[hybrid DFT (HSE06)] substitutional strontium on the hafnium site in a monoclinic HfO₂(010) capacitor with two Mo(110) electrodes and 5.6 extra oxygen atoms per square nanometer, distance 2.9 Å to the electrode's outermost atomic plane, interface 1, bonds to 7 O, 9.4×10¹³ cm⁻² (remark: one site in one model): number of Bader electrons that the electrode gains from the defect = -0.88, Bader charge of the Sr atom = 1.57 e